Computed values

Compound; Symmetry; Method; Remark; Result
amorphous Fe76Si12Zr12; -; r2SCAN; "a learned potential made the glass; the density missed its lab check"; "Young's modulus of elasticity 111.463 GPa; mean coordination by solid-angle shells 12.475; mean bond length by solid-angle shells 2.657 Å"
Ni3CuO; Pm-3m, cubic; r2SCAN; -; "Young's modulus of elasticity 171 GPa; universal elastic anisotropy (A_U) 0.57"